First-principles data

According to DFT (r2SCAN), the a-Hf₀.₆Si₀.₄O₂–4H-SiC interface (remark: a learned potential made the glass) has a density of the insulating layer of 5.67 g/cm^3 and a gate dielectric optical permittivity ε_opt of 3.05.
At the DFT (r2SCAN) level, the a-Al₀.₈Ga₀.₂O₁.₅–4H-SiC interface (remark: a learned potential made the glass) shows a density of the insulating layer of 3.29 g/cm^3 and a gate dielectric optical permittivity ε_opt of 2.74.
According to DFT (r2SCAN), the a-Al₀.₈Ge₀.₂O₁.₆–GaN interface (remark: a learned potential made the glass) has a density of the insulating layer of 3.21 g/cm^3 and a gate dielectric optical permittivity ε_opt of 2.69.
At the DFT (r2SCAN) level, the a-P₀.₆Al₀.₄O₂.₁–GaN interface (remark: a learned potential made the glass) shows a density of the insulating layer of 2.14 g/cm^3 and a gate dielectric optical permittivity ε_opt of 2.07.
According to DFT (r2SCAN), the a-MgTiO₃–4H-SiC interface (remark: a learned potential made the glass) has a density of the insulating layer of 3.36 g/cm^3 and a gate dielectric optical permittivity ε_opt of 3.92.
According to DFT (r2SCAN), amorphous B2O3 on GaN (remark: a learned potential made the glass) has a density of the insulating layer of 1.55 g/cm^3 and a gate dielectric optical permittivity ε_opt of 1.93.
According to DFT (r2SCAN), amorphous La0.6Si0.4O1.7 on GaN (remark: a learned potential made the glass) has a density of the insulating layer of 4.93 g/cm^3 and a gate dielectric optical permittivity ε_opt of 3.39.
At the DFT (r2SCAN) level, amorphous Hf0.6Al0.4O1.8 on 4H-SiC (remark: a learned potential made the glass) shows a density of the insulating layer of 6.80 g/cm^3 and a gate dielectric optical permittivity ε_opt of 3.50.
According to DFT (r2SCAN), amorphous Ti0.8La0.2O1.63N0.18 on 4H-SiC (remark: a learned potential made the glass) has a density of the insulating layer of 4.19 g/cm^3 and a gate dielectric optical permittivity ε_opt of 5.11.
At the DFT (r2SCAN) level, the a-Ga₀.₈Sr₀.₂O₁.₄–GaN interface (remark: a learned potential made the glass) shows a density of the insulating layer of 4.69 g/cm^3 and a gate dielectric optical permittivity ε_opt of 3.17.
At the DFT (r2SCAN) level, the a-Al₀.₆Si₀.₄O₁.₂₄N₀.₃₁–GaN interface (remark: a learned potential made the glass) shows a density of the insulating layer of 2.58 g/cm^3 and a gate dielectric optical permittivity ε_opt of 2.63.
At the DFT (r2SCAN) level, the a-Al₀.₉Pr₀.₁O₀.₉₁N₀.₃₉–GaN interface (remark: a learned potential made the glass) shows a density of the insulating layer of 3.41 g/cm^3 and a gate dielectric optical permittivity ε_opt of 3.33.